We ran DD-r²SCAN on the point defect Pt(Ti) in rutile (TiO2) (M_tot = 1 μ_B at q = -1, M_tot = 0 μ_B at q = -2) (remark: the spin is unsure; depends on the cell's size; the host also self-traps holes; such values missed their lab check) and found that its spectral width of the emission at T = 0 K (h⁺ capture, initial q = -2) is 0.42 eV.
When the aqueous cleavage of the Si-Si bond of SiH-Si under the dimer of a nine-atom cage cut from Si(100) and capped with H (a cluster model of silicon) by HF2⁻ (3 further explicit waters, etchant at 1 mol/L, associative path) is calculated with ωB97M-V/SMD//B3LYP-D4 (remark: this method missed its lab check), the ΔG(separated reactants → reactant complex) at 25 °C is 29.2 kJ mol⁻¹, the G(TS1) − ΣG(isolated reactants) at 25 °C (Si–F bond formation and 2 H transfers) is 68.2 kJ mol⁻¹, the free energy ΔG of the reaction intermediate referenced to infinitely separated reactants (adduct, 25 °C) is 60.2 kJ mol⁻¹, the ΔG‡ measured from the separated reactants at 25 °C (TS2: Si–Si scission and H transfer) is 103.2 kJ mol⁻¹ and the free energy of the product complex with respect to the isolated reactants at 25 °C is -58.0 kJ mol⁻¹.
We ran DFT (r2SCAN) on an In atom (bonded to 6 O; 3.61 Å from the defect) at an O vacancy holding one H (charge -1; as H on metal; the missing O was bonded to 1 In, 1 Ga and 1 Zn; nearest metals Zn at 1.5 Å, In at 2.1 Å, Ga at 2.5 Å, Zn at 3.3 Å and Zn at 3.4 Å) in amorphous In-Ga-Zn oxide (In:Ga:Zn = 5:1:3) (remark: not checked against measurements; a learned potential made the glass; it may ionize in a larger cell; metals trap two of the electrons, and in HSE06 such forms are almost never as stable as charge +1; without the cell's charged background, about 0.2 eV higher per unit of positive charge; with the core hole its sign may differ) and found that its initial-state ΔBE(In 1s) vs. the In mean in the defect-free film is -0.77 eV and its defect-induced initial-state shift in the In 1s binding energy of the same atom is -0.29 eV.
We ran DFT (PBEsol) on randomly placed V atoms on Al sites in RuAl (space group Pm-3m) (2.8 per 100 lattice sites, or 6% of the Al sites) and found that its typical d_NN(V–V) is 4.68 Å, its typical separation of V from its nearest Al neighbour is 2.96 Å, its typical separation of V from its nearest Ru neighbour is 2.55 Å, its typical d_NN(Al–Al) is 2.97 Å, its typical separation of Al from its nearest Ru neighbour is 2.57 Å and its typical d_NN(Ru–Ru) is 2.97 Å.
When a surface Si atom (bonded to F, and to 2 F and N of the adsorbate; 0.4 Å below the adsorbate-free surface's top heavy atom) beside reacted NF3 (split into N (on Si) and 3 × F (on Si)) on Si(100)-(2×1), with one F on each dimer atom (coverage 0.85 per nm²) is calculated with r²SCAN ΔSCF on r²SCAN+rVV10 geometries (remark: other products may be lower), the Si 2p3/2 binding energy (referenced to the vacuum level of the adsorbate-free surface, calibrated to one measured line) is 109.75 eV, the Si 2p3/2 CLS relative to the substrate component is 4.20 eV, the initial-state component of the Si 2p3/2 binding energy shift with respect to the substrate line is 1.91 eV and the core-hole screening contribution to the Si 2p3/2 BE shift relative to the substrate signal is 2.29 eV.
We ran HSE06 on r²SCAN geometries on an O atom (bonded to 3 In and 1 Ga; 2.61 Å from the defect) at an O vacancy holding one H (charge -1; as H on metal; the missing O was bonded to 3 In and 1 Zn; nearest metals In at 1.8 Å, In at 2.1 Å, Zn at 2.2 Å, In at 2.3 Å and Ga at 3.2 Å) in amorphous In-Ga-Zn oxide (In:Ga:Zn = 2:1:1) (remark: such values missed their lab check; a learned potential made the glass; it may ionize in a larger cell; metals trap two of the electrons, and in HSE06 such forms are almost never as stable as charge +1) and found that its NQCC C_Q for ¹⁷O is -2.02 MHz.
We ran ωB97M-V/SMD//B3LYP-D4 on transition state no. 3 for aqueous Ga-O bond cleavage of the Ga2O3 cluster model GaF2(H2O)-OGa(OH)2(H2O) by HF with a H3O⁺ ion (3 further explicit waters, etchant at 1 mol/L, its parts already together, a path on which the metal first binds the new group; at this point: Ga-O breaks and H transfer) and found that its WBI(Ga–O_leaving) is 0.16, its net atomic charge of the gallium centre from intrinsic atomic orbitals is 1.40 e and its IAO atomic charge on the departing O atom is -0.63 e.
When the Mo/o-ZrO2/Mo stack in short circuit ((001)-oriented Pca2_1 film, (110)-oriented metal) (8 cation planes thick, bcc Mo strained to fit the film, abrupt single-domain model, polarization counted from cubic fluorite, with 1 O removed for each outermost cation at its top interface, polarized toward the top interface, planes counted from the interface that the polarization points away from) is calculated with r²SCAN+rVV10 (remark: not checked against measurements), the layer-resolved density of states at E_F for cation layer 1 is 0.10 per eV per cation, the layer-resolved density of states at E_F for cation layer 2 is 0.0074 per eV per cation, the layer-resolved density of states at E_F for cation layer 3 is 0.00047 per eV per cation, the layer-resolved density of states at E_F for cation layer 4 is 0.00011 per eV per cation, the layer-resolved density of states at E_F for cation layer 5 is 0.00055 per eV per cation and the layer-resolved density of states at E_F for cation layer 6 is 0.0069 per eV per cation.